crystal  symmetry  theory  net spin moment [μ_B/atom]
monoclinic Ti2TaO6  C2/m  r2SCAN+U  0.00
monoclinic Cu2NiO3  C2  r2SCAN+U  0.00
tetragonal BiFeO4  I41md  r2SCAN  0.00
monoclinic Co2NbTe6  C2/m  r2SCAN+rVV10  0.00